Calculated properties

monoclinic Ti7PtAg4 [C2/m]
functional: r²SCAN
average DOS within approximately ±0.4 eV of the Fermi level: 0.876 states/eV per atom
spin polarization near the Fermi level: 16.85 %
max. atomic spin moment ms: 0.764 μB

A15 Mo3Pt, Ag(Pt), site fraction 1/8
functional: r²SCAN
average DOS within approximately ±0.4 eV of the Fermi level: 0.940 states/eV per atom

trigonal Ca3CuIn3Si2 [P31m], neutral v(Si), 27-atom host supercell
functional: LDA
average DOS within approximately ±0.4 eV of the Fermi level: 0.320 states/eV per atom

YCu6Ge2 [P4/mmm], Pb substituting for Ge, 1 in 8
functional: HSE
average DOS within approximately ±0.4 eV of the Fermi level: 0.265 states/eV per atom

rhombohedral Mn2Al5 [R-3m], Cr(Mn), site fraction 1/8
functional: GGA-PBEsol
average DOS within approximately ±0.4 eV of the Fermi level: 0.546 states/eV per atom

YSi3 [I4/mmm], Mn substituting for Y (17-fold site), 1 in 8
functional: HSE
average DOS within approximately ±0.4 eV of the Fermi level: 0.298 states/eV per atom
spin polarization near the Fermi level: 1.05 %
M_tot per cell: 4.525 μB
max. atomic spin moment ms: 4.470 μB

Fe2TlSe2 [I4/mmm], Zn substituting for Fe, 1 in 10
functional: WC
remark: doubtful: the cells may differ in a second way, such as a distortion that only some of them made, so their differences needn't come from the stated change
average DOS within approximately ±0.4 eV of the Fermi level: 0.489 states/eV per atom
spin polarization near the Fermi level: -58.50 %

cubic MgIrPtZn [F-43m], neutral N(i), 32-atom host supercell
functional: HSEsol
average DOS within approximately ±0.4 eV of the Fermi level: 0.271 states/eV per atom

tetragonal Y2ScGa2 [P4/mbm], neutral v(Ga), 30-atom host supercell
functional: GGA-PBEsol
average DOS within approximately ±0.4 eV of the Fermi level: 1.002 states/eV per atom

tetragonal Hf3In4 [P4/mbm]
functional: GGA-PBEsol
average DOS within approximately ±0.4 eV of the Fermi level: 0.673 states/eV per atom

monoclinic FeCo5Ga6 [C2/m]
functional: r2SCAN+SOC
average DOS within approximately ±0.4 eV of the Fermi level: 0.398 states/eV per atom

tetragonal Pd4Zn2GaSn [P4/mmm], Ni(Zn) (14-fold site), site fraction 1/8
functional: HSE
average DOS within approximately ±0.4 eV of the Fermi level: 0.283 states/eV per atom

tetragonal MnRh2In [P4/mmm], Sn(In), doped at 1 in 8, biaxially strained by -1% in the (001) plane
functional: r²SCAN
average DOS within approximately ±0.4 eV of the Fermi level: 0.412 states/eV per atom
spin polarization near the Fermi level: 50.56 %
M_tot per cell: 37.33 μB
max. atomic spin moment ms: 4.019 μB

cubic YScZnIn [F-43m], neutral Y(Zn), 32-atom host supercell
functional: r2SCAN+SOC
average DOS within approximately ±0.4 eV of the Fermi level: 0.820 states/eV per atom

monoclinic Zr3TiTe8 [C2/m], neutral v(Zr) (site 1 of 2), 24-atom host supercell
functional: SOGGA
average DOS within approximately ±0.4 eV of the Fermi level: 0.559 states/eV per atom

tetragonal RuPt [P4/nmm], neutral Ru(Pt), 36-atom host supercell
functional: r²SCAN
average DOS within approximately ±0.4 eV of the Fermi level: 0.936 states/eV per atom

tetragonal Pt3Al [I4/mcm], As(Al), site fraction 1/8
functional: HSE
average DOS within approximately ±0.4 eV of the Fermi level: 0.376 states/eV per atom

hexagonal K2Mo3As3 [P-6m2]
functional: optB86b-vdW
average DOS within approximately ±0.4 eV of the Fermi level: 0.544 states/eV per atom

tetragonal BaLaO [P4/nmm]
functional: vdW-DF-cx
average DOS within approximately ±0.4 eV of the Fermi level: 1.079 states/eV per atom

cubic cobalt diselenide [Fd-3m]
functional: HSE
average DOS within approximately ±0.4 eV of the Fermi level: 0.339 states/eV per atom

tetragonal Ta3Mo2Rh [P4/mmm], W(Mo), site fraction 1/8
functional: SCAN
average DOS within approximately ±0.4 eV of the Fermi level: 0.596 states/eV per atom

rhombohedral Au2CuSn [R3m], Zn(Au) (11-fold site), dopant: Zn, 3.85%
functional: r2SCAN+SOC
remark: doubtful
average DOS within approximately ±0.4 eV of the Fermi level: 0.286 states/eV per atom

cubic PtAg3 [Pm-3m], In(Ag), site fraction 1/24
functional: HSE
average DOS within approximately ±0.4 eV of the Fermi level: 0.197 states/eV per atom

L21 NbRu2Al
functional: vdW-DF3-opt1
average DOS within approximately ±0.4 eV of the Fermi level: 0.124 states/eV per atom